{"compound": "CdZnSeTe", "space_group": "Pmm2, No. 25", "system": "+2% biaxial strain in the (001) plane", "method": "r²SCAN", "volume [Å³/atom]": 29.0}
{"compound": "Pb3SnSeS3", "space_group": "Cm, No. 8", "method": "HISS", "remark": "doubtful: the cells may differ in a second way, such as a distortion that only some of them made, so their differences needn't come from the stated change", "hole mass (harmonic mean over directions) [m_e]": 0.151}
{"compound": "orthorhombic LaGaO3", "system": "-0.75% biaxial strain in the (001) plane", "method": "r²SCAN", "remark": "without LO-TO splitting", "highest zone-center phonon frequency [cm-1]": 721}
{"compound": "Sr3GaPO3", "space_group": "P63/mmc, No. 194", "method": "HSE", "calculated band gap [eV]": 1.54}